Simulation summary

Formula; Symmetry; Case; Theory; Remark; Result
monoclinic Li₂VO₃; C2/m, monoclinic; -; r2SCAN; -; calculated energy band gap 0.9 eV
orthorhombic Sc₂NiSi; Amm2, orthorhombic; -; r2SCAN; -; bulk modulus 99 GPa
hexagonal Sr₂Pd₁₂Si₇; P6̄, hexagonal; -; r2SCAN; -; ΔE_f -0.7 eV atom⁻¹
orthorhombic CrNi₂B₄(0 0 1) surface; Immm, orthorhombic; -; r2SCAN; -; r2SCAN molecular adsorption energy of H₂S -0.55 eV
tetragonal Fe₃CoAl₄; P4/mmm, tetragonal; -; PBEsol; -; "crystallographic density D_x 6.07 g/cm³; formation energy ΔE_cp relative to the most competing phases 1 meV per atom; electronic density of states at the Fermi level N(E_F) 0.85 per eV per atom"
YFe4Si2; Pnnm; (130) surface; r2SCAN; -; workfunction 4.1 eV
CuCrF6; R-3; -; r2SCAN+U; -; energy advantage of parallel spin alignment over the best alternative arrangement -136 meV per magnetic atom
orthorhombic CrCoP; Pnma, orthorhombic; -; r2SCAN; -; "crystallographic density D_x 6.35 g/cm³; atomization energy per atom 4.11 eV atom⁻¹; electronic density of states at the Fermi level N(E_F) 0.448 per eV per atom"
fluorite-type gold dialuminide(1 0 0) surface; -; -; r2SCAN; -; workfunction 4.5 eV
tetragonal TbBi₂O₄Br; P4/mmm, tetragonal; -; r2SCAN; -; "crystallographic density D_x 8.55 g/cm³; formation energy ΔE_cp relative to the most competing phases -80 meV per atom"
monoclinic Ti₃Pt₇(5 1 0) surface; C2/m, monoclinic; -; r2SCAN; -; surface energy γ 1.8 J/m^2
tetragonal dinickel boride (Ni₂B); I4/mcm, tetragonal; -; r2SCAN; -; "Wulff shape elongation 1; equilibrium morphology flatness 1; mean surface energy of the equilibrium morphology 2.46 J/m^2; nanoparticle formation energy (size 5 nm) -0.125 eV atom⁻¹; Wulff crystal sphericity 0.96"
TiNF; Pmmn; (001) surface; HSE06, as a correction to r2SCAN+rVV10; -; "HSE06 depth of the valence band maximum below the vacuum level 7.03 eV; depth of the HSE06 conduction band minimum below the vacuum level 5.29 eV"
Mg6Ag3Cd; P21/m; (100) surface; r2SCAN; -; workfunction 3.7 eV
LaNi; Cmcm; -; r2SCAN+rVV10; -; "crystallographic density D_x 7.37 g/cm³; formation energy ΔE_cp relative to the most competing phases -11 meV per atom; atomization energy per atom 4.82 eV atom⁻¹; electronic density of states at the Fermi level N(E_F) 0.78 per eV per atom"
orthorhombic La₃Zn₄Si₄; Immm, orthorhombic; -; r2SCAN+rVV10; -; ΔE_f -0.7 eV atom⁻¹
triclinic LiSiF₅; P1̄, triclinic; -; r2SCAN+rVV10; -; "shear modulus μ 27 GPa; Young modulus 68 GPa"
rhombohedral BiSc(BO₃)₂; R3̄, rhombohedral; -; r2SCAN; -; calculated energy band gap 4.2 eV
monoclinic Ca₃MgSn₂O₈(1 0 0) surface; C2/c, monoclinic; -; r2SCAN; perhaps lowered by a distortion; surface energy γ 1.1 J/m^2
orthorhombic CaFeO(AsO₄); P2₁2₁2₁, orthorhombic; (0 1 0) slab; r2SCAN+U; -; valence band maximum below the vacuum level 7.4 eV
NiIn15Te8S16; Cm; -; HSEsol; -; calculated energy band gap 1.0 eV
tetragonal Nb₃Se₂(0 0 1) surface; I4/mmm, tetragonal; -; r2SCAN+D4; -; surface energy γ 0.2 J/m^2
monoclinic europium(II) thiosilicate (Eu₂SiS₄); P2₁/m, monoclinic; (1 1 2̄) slab; r2SCAN; -; surface energy γ 0.5 J/m^2
monoclinic ScTa(PO₄)₂(SO₄); Cc, monoclinic; (0 0 1) slab; r2SCAN; -; surface energy γ 1.2 J/m^2